{"compound": "Sr3Pd4In4", "space_group": "Immm", "method": "r2SCAN", "spectral width of the indefinite-permittivity range [eV]": 0.00, "⟨ε_2^inter⟩ (800–2500 nm)": 34}
{"compound": "C7H7NO3", "space_group": "P-1, #2", "method": "r²SCAN+rVV10", "number of 2p electrons per carbon atom in filled states": 2.8, "centroid of the occupied C 2p PDOS (E_VBM = 0) [eV]": -4.60, "number of 1s electrons per hydrogen atom in filled states": 0.7, "centroid of the occupied H 1s PDOS (E_VBM = 0) [eV]": -5.59, "number of 2p electrons per oxygen atom in filled states": 4.5, "centroid of the occupied O 2p PDOS (E_VBM = 0) [eV]": -3.61}
{"compound": "thallium bismuth fluoride (TlBi4F13)", "space_group": "I-4, #82", "method": "r2SCAN", "closest Bi–F contact distance [Å]": 2.18, "closest Tl–F contact distance [Å]": 2.66}
{"compound": "potassium sodium silver phosphide (KNa2Ag3P2)", "space_group": "R-3m, #166", "method": "r²SCAN with spin–orbit coupling", "valence-band spin splitting [meV]": 0.00, "valence-band spin-splitting strength α_v [eV Å]": 0.00, "spin splitting Δ_CB [meV]": 0.00, "SOC-induced spin-splitting parameter α (conduction band) [eV Å]": 0.00}
{"compound": "SnSb4O12", "space_group": "I4/mmm, #139", "method": "r2SCAN", "conduction-band effective mass [m_0]": 0.33}
{"compound": "hexagonal FeInO3", "method": "r²SCAN+U", "C11 [GPa]": 288, "C12 [GPa]": 168, "C13 [GPa]": 125, "C33 [GPa]": 282, "C44 [GPa]": 85.7}
{"compound": "Hf4PS5", "space_group": "C2/m, #12", "method": "r2SCAN", "number of 5d electrons per hafnium atom in filled states": 2.9, "number of 3p electrons per phosphorus atom in filled states": 3.8, "DOS-weighted average of E − E_F over occupied P 3p states [eV]": -4.91, "number of 3p electrons per sulfur atom in filled states": 4.6, "DOS-weighted average of E − E_F over occupied S 3p states [eV]": -4.15}
{"compound": "intermetallic ScIn2Sn", "space_group": "P4/mmm, #123", "method": "r2SCAN", "shear elastic modulus [GPa]": 18.8, "modulus of elasticity [GPa]": 51.5, "ν": 0.37, "density [g/cm3]": 7.02, "bulk modulus under hydrostatic loading [GPa]": 65.0, "elastic anisotropy index Aᵁ": 0.02}
{"compound": "intermetallic Fe3Pd4Pt", "space_group": "Pmma, #51", "method": "r2SCAN", "total DOS at the Fermi energy calculated with SOC [per eV per atom]": 0.45}
{"compound": "Rb2PuI4Br2", "space_group": "C2/m", "method": "r²SCAN+U", "closest Pu–Br contact distance [Å]": 2.75, "closest Pu–I contact distance [Å]": 3.01, "closest Rb–Br contact distance [Å]": 3.49}
{"compound": "CrPSe3", "space_group": "P-1, #2", "method": "HSE06", "calculated band-gap energy [eV]": 0.8}
{"compound": "Ag2GeSbSe4", "space_group": "Pmn21", "method": "HSE06", "calculated band-gap energy [eV]": 0.0}
{"compound": "calcium indium oxide (Ca4InO5)", "space_group": "I4/m, #87", "method": "r2SCAN", "average volume of calcium atoms by Bader partitioning [Å3]": 11.6, "average volume of indium atoms by Bader partitioning [Å3]": 17.5, "average volume of oxygen atoms by Bader partitioning [Å3]": 15.3}
{"compound": "La2MgAl2", "space_group": "P4/mbm", "method": "r2SCAN", "La local moment [μB]": 0.11, "Mg local moment [μB]": 0.04}
{"compound": "intermetallic Cr2NiRh6", "space_group": "C2/m, #12", "method": "r2SCAN", "avg. Bader charge (Cr) [e]": 0.99, "avg. Bader charge (Ni) [e]": 0.02, "avg. Bader charge (Rh) [e]": -0.33}
{"compound": "ordered LaNiIn0.5Al0.5", "space_group": "Cm, #8", "method": "r2SCAN", "closest Ni–Al contact distance [Å]": 2.43, "closest La–Ni contact distance [Å]": 2.63, "closest Ni–In contact distance [Å]": 2.65}
{"compound": "platinum antimonide (Pt5Sb)", "space_group": "Cmmm, #65", "method": "r2SCAN", "C44 [GPa]": 24.3, "C55 [GPa]": 50.6, "C66 [GPa]": 73.3}
{"compound": "ordered Rb2AgSb0.5As0.5", "space_group": "Amm2, #38", "method": "r²SCAN+rVV10", "avg. Bader charge (Rb) [e]": 0.72, "avg. Bader charge (Ag) [e]": -0.30, "avg. Bader charge (Sb) [e]": -1.10, "avg. Bader charge (As) [e]": -1.19}
{"compound": "intermetallic LaMgZnGa2", "space_group": "I-4m2, #119", "method": "r2SCAN", "ħω_p (intraband, unscreened) [eV]": 4.06, "minimum unscreened plasma energy over polarizations [eV]": 3.40, "position of the lowest plasmon resonance [eV]": 13.09, "opaque-surface solar absorptance α_sol [%]": 42, "visible light transmittance of a 10 nm film [%]": 22, "spectral width of the indefinite-permittivity range [eV]": 0.00}
{"compound": "Y2RhIrB2N2", "space_group": "P-4m2", "method": "r2SCAN", "CIE 1976 lightness": 69, "redness (a*)": -1, "yellowness (b*)": 8, "C*": 8}
{"compound": "lithium thallium rhodium chloride (LiTl2RhCl6)", "space_group": "P-3m1, #164", "method": "r²SCAN+rVV10", "hull distance [meV atom⁻¹]": 0.0, "cohesive energy (E_coh) [eV per atom]": 3.32, "density [g/cm3]": 5.13, "formation energy with SOC [eV per atom]": -1.281}
{"compound": "palladium mercury hydride (Pd3HgH)", "space_group": "Pm-3m, #221", "method": "r2SCAN", "avg. Bader charge (Pd) [e]": -0.01, "avg. Bader charge (Hg) [e]": 0.15, "avg. Bader charge (H) [e]": -0.10}
{"compound": "zinc indium tantalum nitride (Zn2InTaN4)", "space_group": "Pmn2_1, #31", "method": "r2SCAN", "energy separation between the two highest valence bands [eV]": 0.35}
{"compound": "tantalum cobalt boride (TaCo2B3)", "space_group": "Pnma, #62", "method": "r2SCAN", "V/N [Å³/atom]": 9}